cubic PbTiO3 (space group Pm-3m), started as Pm-3m | GGA-PBE | energy relative to the P4mm structure 41.23 meV/atom